{"formula": "wurtzite zinc monoxide", "case": "Na at an interstitial site, charge +1", "xc": "DFT (r2SCAN)", "distance from Na to O (the 3 nearest O) [Å]": 2.15, "stretching force constant between Na and O (the 3 nearest O) [eV/Å²]": 4.1, "distance from Na to O (the 4th to 6th nearest O) [Å]": 2.33, "stretching force constant between Na and O (the 4th to 6th nearest O) [eV/Å²]": 1.2, "distance from Na to Zn (the 3 nearest Zn) [Å]": 2.35, "stretching force constant between Na and Zn (the 3 nearest Zn) [eV/Å²]": 4.9}